{"compound": "orthorhombic CsFrSe2", "space_group": "Imm2, #44", "method": "HSE06", "theoretical direct band gap [eV]": 2.39}
{"compound": "hexagonal In3FeO6", "space_group": "P-6m2, #187", "method": "r2SCAN+U", "ρ [g/cc]": 6.52, "E_compound − E_competing phases [meV/atom]": 71}
{"compound": "Cs3PdH3", "space_group": "P4/mmm", "method": "HSE06", "theoretical E_g [eV]": 1.90}
{"compound": "rhombohedral Y2CBr2", "space_group": "R-3m, #166", "method": "HSE06", "theoretical E_g [eV]": 1.58}